Relaxed structures from a DFT study of interstitial Mo in Zn2SnO4 (P4122)

They can include metastable forms and reference structures, such as a clean host or a free molecule. Learned potentials proposed many of the starting structures, and made any amorphous part.

A periodic cell (MoO64Sn16Zn32, charge +2, net moment 2 μB), relaxed in HSE06 with forces of up to 0.10 eV/Å left:
113
Lattice="6.133 6.133 -8.6148 6.133 -6.133 -8.6148 -6.133 6.133 -8.6148" pbc="T T T"
Zn 4.729 6.158 -23.698
O 6.066 4.597 -23.623
O 4.562 3.232 -21.594
O 4.572 6.12 -21.575
O 7.735 3.251 -21.481
Sn 3.108 4.75 -21.474
Zn 6.14 4.816 -21.542
O 2.912 4.558 -19.452
O 6.205 1.645 -19.367
Sn 7.606 3.148 -19.439
O 6.206 4.604 -19.435
O 2.911 1.6 -19.292
O 9.072 1.654 -19.323
O 2.899 7.73 -19.29
Zn 4.573 4.637 -18.324
O 7.666 0.251 -17.386
O 1.55 0.067 -17.287
Sn 9.254 1.493 -17.26
Mo 6.101 1.592 -17.267
O 1.547 2.943 -17.328
O 7.698 2.977 -17.346
O 1.537 6.219 -17.275
O 1.549 9.07 -17.319
O 4.573 0.119 -17.202
O 10.684 0.09 -17.189
Sn 2.991 1.462 -17.231
O 4.535 6.227 -17.16
Sn 3.024 7.58 -17.235
O 4.502 2.964 -17.132
Zn 1.523 4.594 -16.171
Zn 1.523 10.715 -16.157
O 3.172 1.607 -15.175
O 6.018 1.603 -15.153
O 9.312 1.616 -15.195
O 3.171 7.73 -15.167
O -0.096 1.591 -15.138
Sn -1.462 3.077 -15.075
Zn -1.382 6.113 -15.069
Zn 4.731 6.157 -15.076
O -0.122 7.694 -15.098
O 3.209 -1.519 -15
Zn 4.669 0.054 -15.038
Sn 4.625 3.114 -15.041
O -0.092 4.562 -15.041
O 3.156 4.574 -14.98
O 6.024 4.576 -15.022
Sn -1.41 9.23 -15.037
O 9.378 -1.555 -14.911
Zn 7.687 1.539 -14.004
Zn 1.504 1.594 -14.001
Zn 1.526 7.722 -14.009
O 4.575 -2.853 -13.037
O 4.576 -0.034 -13
O -1.575 3.241 -12.997
O 4.493 3.218 -12.999
Zn -0.02 4.771 -12.994
O -1.606 6.056 -12.962
O 4.536 6.095 -12.993
O 7.697 -2.894 -12.891
Sn 3.059 -1.38 -12.932
O 7.685 -0.078 -12.873
O 1.579 -0.011 -12.861
Sn 3.041 4.735 -12.927
Zn 6.075 4.712 -12.898
O 1.521 6.085 -12.883
Zn 6.105 -1.341 -12.841
O 7.687 3.179 -12.835
O 1.509 3.273 -12.827
Zn -1.597 7.707 -11.868
Zn -1.577 1.592 -11.828
Zn 4.556 1.577 -11.832
O 2.945 -1.521 -10.871
O -3.298 4.55 -10.875
O 2.882 4.59 -10.866
Zn 1.443 6.235 -10.882
Sn 7.56 -3.061 -10.78
O 6.199 -1.564 -10.804
Zn 1.372 0.039 -10.766
Sn 7.506 3.045 -10.774
Sn 1.432 3.076 -10.794
O 6.14 4.537 -10.816
O 6.192 -4.546 -10.739
Zn 7.496 0.011 -10.748
O 0.055 1.611 -10.706
O 2.913 1.628 -10.657
O 6.157 1.551 -10.701
O 0.084 4.612 -10.513
Zn 4.58 -1.513 -9.676
Zn -1.784 4.557 -9.735
Zn 4.534 4.577 -9.669
O 1.555 0.108 -8.658
O 1.531 2.979 -8.674
Zn 6.118 -4.726 -8.616
Zn -0.04 1.37 -8.638
Zn 6.107 1.404 -8.599
Sn 3.061 1.454 -8.608
O 4.548 -3.159 -8.528
O 4.53 0.09 -8.507
O 4.522 2.94 -8.485
O -1.631 2.957 -8.526
Zn 0.505 4.798 -8.51
Zn 1.531 -1.499 -7.512
Zn 1.675 3.506 -6.669
O -0.052 4.527 -6.622
O -0.06 1.652 -6.506
O 3.016 1.784 -6.542
Sn -1.52 3.075 -6.464
O 3.183 -1.555 -6.364
Zn 1.46 1.414 -5.234
Sn 3.034 -1.466 -4.309
O 1.517 -0.141 -4.2
Zn -1.548 1.597 -3.263
Zn 1.302 -0.022 -2.126

A periodic cell (MoO64Sn16Zn32, charge +6), relaxed in DD-RSH-CAM with forces of up to 0.15 eV/Å left:
113
Lattice="6.133 6.133 -8.6148 6.133 -6.133 -8.6148 -6.133 6.133 -8.6148" pbc="T T T"
O 5.958 4.605 -23.606
Zn 4.689 6.157 -23.499
O 4.478 3.199 -21.586
Zn 6.071 4.734 -21.479
O 4.482 6.03 -21.495
O 7.669 3.185 -21.347
Zn 4.526 7.684 -20.416
O 2.866 4.531 -19.442
O 6.174 4.561 -19.376
Sn 7.559 3.151 -19.327
O 2.851 1.618 -19.195
O 2.879 7.752 -19.248
O 8.808 1.506 -19.112
O 6.081 1.626 -19.013
Zn 4.522 4.683 -18.342
O 4.641 0.199 -17.267
O 1.458 2.963 -17.297
O 1.524 6.242 -17.259
O 1.56 9.099 -17.293
O 1.522 0.124 -17.242
Mo 6.029 1.284 -17.183
Sn 2.891 1.55 -17.172
O 7.512 2.856 -17.242
O 4.513 6.256 -17.157
Sn 2.992 7.597 -17.207
O 7.43 0.213 -17.066
Zn -0.054 1.397 -17.101
Sn 9.163 1.561 -17.116
O 4.584 2.842 -17.108
Zn 1.445 4.667 -16.122
Zn 1.454 10.72 -16.112
O 6.013 1.636 -15.334
O 3.204 1.601 -15.176
O 3.188 7.764 -15.165
O 5.917 -1.447 -15.063
O 9.306 1.546 -15.133
O -0.163 1.574 -15.081
Zn 4.669 6.175 -15.129
O -0.111 7.734 -15.081
Sn -1.479 3.106 -15.016
Sn 4.586 3.159 -15.048
O -0.135 4.574 -14.972
O 3.153 4.604 -14.964
O 5.956 4.596 -14.982
Zn -1.403 6.159 -15.039
Sn -1.468 9.204 -15.023
O 9.289 -1.586 -14.924
O 3.109 -1.507 -14.942
Zn 4.527 0.036 -14.852
Zn 1.528 7.711 -13.997
Zn 1.445 1.545 -13.889
Zn 7.779 1.551 -13.834
O 4.522 -2.789 -13.071
O -1.644 3.214 -12.981
O 4.49 3.21 -13.028
Sn 9.132 -1.463 -12.866
Sn 2.99 -1.443 -12.852
Zn 6.044 -1.317 -12.868
O 4.456 -0.033 -12.89
Zn -0.051 4.732 -12.911
Sn 3.007 4.674 -12.921
Zn 6.104 4.679 -12.888
O -1.633 6.049 -12.915
O 1.543 6.056 -12.882
O 7.648 -2.963 -12.788
O 1.509 -0.092 -12.811
O 7.645 -0.097 -12.846
O 1.554 3.22 -12.774
O 7.658 3.21 -12.784
O 4.522 6.056 -12.746
Zn -1.783 7.689 -11.896
Zn 4.527 1.578 -11.757
Zn 1.378 6.136 -10.918
Zn 4.409 6.649 -10.857
O 2.889 -1.594 -10.794
O 6.162 -1.555 -10.797
O -3.256 4.554 -10.849
O 0.103 4.623 -10.763
O 2.916 4.605 -10.842
O 6.164 4.584 -10.773
Sn 7.498 -3.022 -10.737
Zn 1.335 0.05 -10.745
Zn 7.461 0.029 -10.725
O 0.045 1.636 -10.71
O 6.163 1.608 -10.67
Sn 1.433 3.09 -10.719
Sn 7.525 3.073 -10.716
O 2.878 1.626 -10.608
Zn -1.586 4.342 -9.862
Zn 4.563 -1.502 -9.654
Zn 4.572 4.359 -9.623
O 4.442 6.296 -8.861
Zn -0.069 1.411 -8.683
O 1.532 2.922 -8.655
O 1.488 0.115 -8.609
Sn 3.019 1.419 -8.572
Zn 6.081 1.394 -8.568
O 4.485 -3.185 -8.459
O 4.506 0.083 -8.509
O -1.595 2.918 -8.509
O 4.493 2.884 -8.44
Zn 1.478 -1.458 -7.443
Zn 1.481 4.359 -7.317
O 3.206 1.586 -6.533
Sn -1.553 3.176 -6.5
O 3.13 -1.621 -6.325
O -0.2 1.644 -6.164
Zn 1.686 1.513 -5.385
Sn 3.012 -1.449 -4.29
O 1.523 -0.082 -4.225
Zn -0.611 1.705 -4.166
O 0.02 1.557 -2.257
Zn 1.41 -0.016 -2.113

A periodic cell (MoO64Sn16Zn32, charge +5, net moment 1 μB), relaxed in DD-RSH-CAM:
113
Lattice="6.133 6.133 -8.6148 6.133 -6.133 -8.6148 -6.133 6.133 -8.6148" pbc="T T T"
O 5.962 4.601 -23.601
Zn 4.699 6.16 -23.48
O 4.479 3.198 -21.587
Zn 6.072 4.727 -21.468
O 4.488 6.027 -21.479
O 7.676 3.195 -21.358
Zn 4.524 7.696 -20.41
O 2.869 4.53 -19.445
O 6.187 4.552 -19.367
Sn 7.581 3.139 -19.335
O 2.839 1.606 -19.222
O 2.873 7.742 -19.248
O 8.821 1.506 -19.125
O 6.071 1.646 -19.049
Zn 4.525 4.661 -18.33
O 1.5 0.106 -17.251
O 4.58 0.189 -17.278
O 1.473 2.93 -17.297
O 1.528 6.234 -17.256
O 1.553 9.09 -17.296
Mo 6.041 1.395 -17.184
Sn 2.922 1.486 -17.188
O 7.562 2.876 -17.244
O 4.514 6.258 -17.161
Sn 2.995 7.598 -17.208
Zn -0.048 1.402 -17.092
Sn 9.138 1.493 -17.102
O 4.529 2.868 -17.101
O 7.497 0.197 -17.036
Zn 1.449 4.642 -16.13
Zn 1.45 10.716 -16.116
O 6.023 1.658 -15.296
O 3.185 1.599 -15.163
O 3.185 7.76 -15.165
O 5.928 -1.463 -15.053
O 9.321 1.543 -15.108
O -0.158 1.574 -15.071
Zn 4.665 6.165 -15.133
O -0.113 7.733 -15.081
O 3.109 -1.514 -14.955
Sn -1.488 3.098 -15.02
Sn 4.564 3.146 -15.037
O -0.138 4.567 -14.977
O 5.943 4.587 -14.988
Zn -1.406 6.155 -15.038
Sn -1.473 9.207 -15.023
O 9.293 -1.58 -14.929
Zn 4.556 0.032 -14.917
O 3.142 4.61 -14.948
Zn 1.526 7.706 -13.988
Zn 1.466 1.549 -13.902
Zn 7.739 1.552 -13.866
O 4.519 -2.791 -13.074
O -1.642 3.216 -12.982
O 4.478 3.217 -13.015
Sn 9.131 -1.461 -12.874
Sn 2.997 -1.429 -12.872
Zn 6.049 -1.319 -12.883
O 4.465 -0.027 -12.923
Zn -0.056 4.731 -12.899
Sn 2.997 4.686 -12.903
Zn 6.103 4.673 -12.897
O -1.633 6.052 -12.916
O 1.532 6.063 -12.853
O 7.648 -2.958 -12.787
O 1.509 -0.089 -12.814
O 7.645 -0.093 -12.847
O 1.55 3.222 -12.769
O 7.66 3.207 -12.787
O 4.521 6.055 -12.742
Zn -1.748 7.69 -11.871
Zn 4.526 1.571 -11.767
Zn 1.353 6.138 -10.857
Zn 4.408 6.664 -10.853
O 2.899 -1.587 -10.811
O 6.165 -1.566 -10.792
O -3.257 4.556 -10.843
O 0.089 4.616 -10.759
O 2.912 4.599 -10.831
O 6.164 4.573 -10.782
Sn 7.509 -3.034 -10.732
Zn 1.337 0.043 -10.744
Zn 7.462 0.021 -10.728
O 0.049 1.624 -10.71
O 6.163 1.604 -10.674
Sn 1.422 3.091 -10.715
Sn 7.53 3.071 -10.722
O 2.877 1.624 -10.609
Zn -1.592 4.494 -9.759
Zn 4.559 -1.528 -9.648
Zn 4.575 4.359 -9.627
O 4.464 6.28 -8.865
Zn -0.072 1.422 -8.686
O 1.533 2.931 -8.656
O 1.485 0.118 -8.603
Sn 3.016 1.423 -8.573
Zn 6.08 1.384 -8.57
O 4.471 -3.218 -8.458
O 4.501 0.076 -8.514
O -1.6 2.928 -8.509
O 4.498 2.88 -8.442
Zn 1.476 -1.469 -7.447
Zn 1.483 4.485 -7.401
O 3.208 1.583 -6.535
Sn -1.547 3.172 -6.502
O 3.13 -1.617 -6.322
O -0.205 1.632 -6.163
Zn 1.686 1.523 -5.386
Sn 3.016 -1.45 -4.28
O 1.52 -0.088 -4.239
Zn -0.614 1.703 -4.17
O 0.019 1.557 -2.273
Zn 1.403 -0.019 -2.123

A periodic cell (MoO64Sn16Zn32, charge +4, net moment 2 μB), relaxed in DD-RSH-CAM with forces of up to 0.14 eV/Å left:
113
Lattice="6.133 6.133 -8.6148 6.133 -6.133 -8.6148 -6.133 6.133 -8.6148" pbc="T T T"
Zn 4.797 6.103 -23.696
O 4.545 3.174 -21.615
Zn 6.165 4.697 -21.55
O 4.582 5.965 -21.625
Sn 3.07 4.652 -21.516
O 7.756 3.214 -21.423
Zn 4.654 7.526 -20.603
O 2.923 4.567 -19.474
Sn 7.635 3.122 -19.4
O 6.243 4.562 -19.412
O 3.103 7.933 -19.279
O 2.93 1.626 -19.234
O 6.222 1.618 -19.191
O 9.043 1.619 -19.239
Zn 4.579 4.665 -18.329
O 1.595 9.073 -17.359
O 7.671 2.913 -17.289
O 1.578 2.975 -17.306
O 1.585 6.248 -17.322
O 1.589 0.106 -17.25
O 10.675 0.077 -17.156
O 7.631 0.154 -17.224
O 4.668 0.32 -17.16
Zn -0.011 1.408 -17.212
Sn 2.986 1.512 -17.193
Sn 9.254 1.459 -17.205
Mo 6.124 1.591 -17.163
O 4.542 6.265 -17.168
Sn 3.047 7.602 -17.225
O 4.563 2.965 -17.095
Zn 1.51 4.637 -16.16
O 3.227 1.622 -15.152
O 9.331 1.602 -15.164
O 6.076 1.695 -15.193
O 3.193 7.78 -15.187
O -0.098 1.592 -15.092
Zn -1.407 6.146 -15.085
Zn 4.716 6.192 -15.054
O -0.073 7.692 -15.126
Sn -1.414 9.177 -15.054
O 3.232 -1.536 -14.956
Sn -1.458 3.072 -15.047
Sn 4.612 3.173 -15.014
O -0.115 4.564 -15.029
O 6.004 4.608 -15.01
O -0.052 10.659 -15.014
O 9.397 -1.594 -14.937
Zn 4.643 0.084 -14.929
O 3.148 4.598 -14.944
Zn 1.521 1.582 -13.957
Zn 1.538 7.704 -14.004
Zn 7.743 1.565 -13.935
O 4.589 -2.854 -13.018
O 4.493 3.242 -12.993
Zn 0.001 4.782 -13.004
O -1.587 6.038 -12.954
O 4.512 6.102 -12.962
Sn 3.072 -1.406 -12.901
O 4.587 -0.058 -12.947
O 7.714 -0.099 -12.871
O -1.599 3.231 -12.945
Sn 3.038 4.744 -12.893
Zn 6.097 4.808 -12.896
O 7.686 -2.894 -12.811
Zn 6.121 -1.378 -12.794
O 1.585 -0.059 -12.839
O 7.68 3.225 -12.845
O 1.545 3.274 -12.785
O 1.53 6.087 -12.819
Zn 4.587 1.587 -11.806
Zn -1.605 7.665 -11.843
O 2.952 -1.572 -10.855
O -3.268 4.561 -10.937
O 6.213 -1.577 -10.77
Zn 1.389 0.031 -10.753
Zn 7.496 -0.023 -10.75
Sn 1.495 3.074 -10.754
Sn 7.53 3.098 -10.794
O 2.889 4.604 -10.838
O 6.191 4.587 -10.821
Zn 1.459 6.173 -10.793
O 6.22 -4.537 -10.682
Sn 7.574 -3.053 -10.749
O 6.252 1.57 -10.734
O 0.039 1.666 -10.714
O 2.928 1.609 -10.648
Zn -1.694 3.483 -10.575
O 0.036 4.517 -10.592
Zn 4.594 4.58 -9.672
Zn 4.589 -1.527 -9.641
O 1.573 0.117 -8.665
O 1.599 2.97 -8.7
Zn -0.529 4.749 -8.716
O 4.556 0.111 -8.553
Zn 0.009 1.382 -8.573
Zn 6.13 1.418 -8.614
Sn 3.077 1.464 -8.591
O 4.53 -3.194 -8.485
O 4.542 2.939 -8.496
O -1.567 2.987 -8.538
Zn 1.522 -1.459 -7.483
Zn 1.75 4.548 -7.46
Zn -4.575 4.575 -7.548
O -0.153 4.637 -6.738
O -0.103 1.635 -6.504
O 3.2 1.609 -6.55
O 3.188 -1.594 -6.363
Sn -1.473 3.083 -6.426
Zn 1.541 1.585 -5.38
Sn 2.999 -1.396 -4.355
O 1.541 -0.035 -4.259
Zn -1.52 1.584 -3.211
Zn 1.387 0.019 -2.136

A periodic cell (MoO64Sn16Zn32, charge +3, net moment 3 μB), relaxed in DD-RSH-CAM:
113
Lattice="6.133 6.133 -8.6148 6.133 -6.133 -8.6148 -6.133 6.133 -8.6148" pbc="T T T"
Zn 4.787 6.106 -23.702
O 4.541 3.175 -21.622
O 4.579 5.967 -21.629
Sn 3.068 4.652 -21.521
Zn 6.163 4.697 -21.548
O 7.755 3.22 -21.431
Zn 4.652 7.53 -20.606
O 2.924 4.567 -19.478
Sn 7.626 3.115 -19.399
O 6.237 4.572 -19.419
O 6.241 1.613 -19.287
O 9.067 1.616 -19.255
O 3.103 7.93 -19.276
O 2.932 1.622 -19.231
Zn 4.581 4.642 -18.316
O 1.595 9.071 -17.358
O 1.571 2.972 -17.31
O 7.745 2.965 -17.32
O 1.588 6.244 -17.321
O 1.566 0.112 -17.249
O 7.665 0.138 -17.242
O 10.676 0.087 -17.156
Sn 2.993 1.504 -17.177
Sn 9.244 1.473 -17.213
Mo 6.137 1.607 -17.172
O 4.545 6.263 -17.173
Sn 3.049 7.6 -17.222
O 4.535 2.982 -17.084
O 4.576 0.274 -17.046
Zn 1.523 4.624 -16.155
O 9.324 1.609 -15.164
O 3.195 7.775 -15.187
O -0.11 1.592 -15.081
O 3.168 1.665 -15.129
O 6.017 1.658 -15.076
Zn -1.405 6.144 -15.085
Zn 4.719 6.176 -15.06
O -0.071 7.692 -15.127
Sn -1.414 9.178 -15.056
O 3.225 -1.551 -14.953
Sn -1.465 3.072 -15.047
Sn 4.623 3.15 -15.007
O -0.112 4.561 -15.03
O 6.013 4.601 -15.009
O -0.054 10.661 -15.018
O 9.396 -1.596 -14.944
Zn 4.657 0.105 -14.946
O 3.16 4.605 -14.941
Zn 1.516 1.59 -13.955
Zn 7.693 1.568 -13.956
Zn 1.541 7.709 -13.998
O 4.595 -2.858 -13.02
O 4.492 3.253 -12.976
Zn 0.004 4.784 -13.004
O -1.585 6.036 -12.958
O 4.52 6.102 -12.961
Sn 3.069 -1.409 -12.908
O 4.579 -0.065 -12.947
O 7.716 -0.1 -12.868
O -1.598 3.233 -12.944
Sn 3.043 4.745 -12.892
Zn 6.101 4.805 -12.9
O 7.691 -2.899 -12.815
Zn 6.121 -1.378 -12.812
O 1.578 -0.057 -12.84
O 7.686 3.229 -12.838
O 1.535 3.283 -12.777
O 1.536 6.084 -12.829
Zn 4.587 1.585 -11.82
Zn -1.574 7.664 -11.826
O 2.952 -1.568 -10.866
O -3.264 4.559 -10.932
Sn 7.582 -3.058 -10.751
O 6.216 -1.582 -10.778
Zn 1.39 0.027 -10.756
Zn 7.496 -0.027 -10.755
Sn 7.532 3.098 -10.792
O 2.892 4.607 -10.837
O 6.194 4.588 -10.816
Zn 1.448 6.19 -10.79
O 6.224 -4.537 -10.691
O 2.929 1.61 -10.654
O 6.252 1.569 -10.735
O 0.039 1.671 -10.715
Sn 1.497 3.081 -10.749
Zn -1.689 3.483 -10.557
O 0.032 4.516 -10.578
Zn 4.586 -1.535 -9.653
Zn 4.592 4.593 -9.671
O 1.576 0.117 -8.668
O 1.61 2.959 -8.702
Zn -0.557 4.803 -8.708
Zn 6.12 -4.715 -8.597
O 4.56 0.107 -8.559
Zn 0.013 1.382 -8.573
Zn 6.133 1.415 -8.615
Sn 3.081 1.46 -8.598
O 4.549 -3.194 -8.486
O 4.546 2.939 -8.5
O -1.565 2.98 -8.536
Zn 1.527 -1.487 -7.504
Zn -4.569 4.585 -7.547
Zn 1.751 4.564 -7.484
O -0.13 4.605 -6.727
O 3.204 1.605 -6.554
O -0.103 1.622 -6.504
O 3.193 -1.587 -6.361
Sn -1.468 3.082 -6.428
Zn 1.543 1.582 -5.383
Sn 3.002 -1.396 -4.351
O 1.544 -0.036 -4.256
Zn -1.521 1.586 -3.212
Zn 1.394 0.022 -2.128

A periodic cell (MoO64Sn16Zn32, charge +2, net moment 2 μB), relaxed in DD-RSH-CAM with forces of up to 0.12 eV/Å left:
113
Lattice="6.133 6.133 -8.6148 6.133 -6.133 -8.6148 -6.133 6.133 -8.6148" pbc="T T T"
Zn 4.717 6.155 -23.697
O 6.049 4.588 -23.623
O 4.556 3.229 -21.602
O 4.568 6.098 -21.57
O 7.742 3.25 -21.462
Sn 3.106 4.74 -21.475
Zn 6.14 4.801 -21.539
O 2.912 4.548 -19.464
O 6.217 1.65 -19.352
Sn 7.613 3.148 -19.43
O 6.225 4.598 -19.429
O 2.909 1.608 -19.285
O 9.072 1.665 -19.315
O 2.899 7.737 -19.278
Zn 4.578 4.64 -18.321
O 7.668 0.275 -17.403
O 1.556 0.085 -17.289
Sn 9.252 1.503 -17.261
Mo 6.104 1.598 -17.269
O 1.553 2.94 -17.34
O 7.709 2.971 -17.349
O 1.543 6.237 -17.273
O 1.556 9.072 -17.33
O 4.568 0.139 -17.211
O 10.677 0.109 -17.191
Sn 2.993 1.472 -17.235
O 4.528 6.246 -17.162
Sn 3.024 7.591 -17.234
O 4.495 2.953 -17.123
Zn 1.516 4.599 -16.174
Zn 1.515 10.724 -16.157
O 3.174 1.611 -15.186
O 6.008 1.62 -15.173
O 9.315 1.619 -15.206
O 3.174 7.743 -15.177
O -0.112 1.595 -15.136
Sn -1.471 3.074 -15.076
Zn -1.389 6.108 -15.072
Zn 4.717 6.161 -15.074
O -0.141 7.7 -15.095
O 3.211 -1.526 -14.989
Zn 4.658 0.057 -15.044
Sn 4.613 3.117 -15.047
O -0.108 4.554 -15.043
O 3.152 4.565 -14.969
O 6.003 4.574 -15.025
Sn -1.422 9.229 -15.036
O 9.377 -1.571 -14.894
Zn 7.686 1.534 -14.005
Zn 1.499 1.585 -13.999
Zn 1.521 7.717 -14.008
O 4.567 -2.85 -13.051
O 4.57 -0.048 -13.005
O -1.585 3.235 -13.011
O 4.486 3.218 -13.014
Zn -0.019 4.758 -13.002
O -1.613 6.037 -12.962
O 4.527 6.077 -12.991
O 7.702 -2.895 -12.887
Sn 3.06 -1.389 -12.932
O 7.694 -0.091 -12.871
O 1.585 -0.03 -12.862
Sn 3.039 4.724 -12.926
Zn 6.074 4.7 -12.899
O 1.527 6.069 -12.88
Zn 6.105 -1.348 -12.837
O 7.694 3.176 -12.825
O 1.514 3.273 -12.809
Zn -1.592 7.7 -11.868
Zn -1.569 1.582 -11.828
Zn 4.562 1.573 -11.832
O 2.945 -1.529 -10.881
O -3.296 4.539 -10.887
O 2.882 4.583 -10.877
Zn 1.458 6.236 -10.881
Sn 7.568 -3.061 -10.782
O 6.215 -1.569 -10.805
Zn 1.385 0.041 -10.766
Sn 7.516 3.045 -10.773
Sn 1.439 3.081 -10.783
O 6.157 4.529 -10.816
O 6.209 -4.541 -10.746
Zn 7.507 0.012 -10.746
O 0.074 1.619 -10.706
O 6.173 1.558 -10.702
O 2.911 1.64 -10.642
O 0.101 4.607 -10.499
Zn 4.585 -1.507 -9.675
Zn -1.781 4.562 -9.739
Zn 4.542 4.584 -9.668
O 1.56 0.127 -8.656
O 1.534 2.986 -8.674
Zn 6.119 -4.715 -8.616
Zn -0.041 1.382 -8.638
Zn 6.106 1.415 -8.599
Sn 3.057 1.467 -8.605
O 4.542 -3.16 -8.519
O 4.52 0.11 -8.506
O 4.514 2.94 -8.472
O -1.638 2.96 -8.517
Zn 0.517 4.815 -8.51
Zn 1.525 -1.494 -7.513
Zn 1.667 3.496 -6.663
O 3.006 1.797 -6.551
O -0.062 4.523 -6.63
O -0.07 1.665 -6.503
Sn -1.523 3.08 -6.468
O 3.183 -1.567 -6.353
Zn 1.455 1.402 -5.23
Sn 3.035 -1.478 -4.31
O 1.523 -0.161 -4.203
Zn -1.545 1.592 -3.263
Zn 1.315 -0.024 -2.13
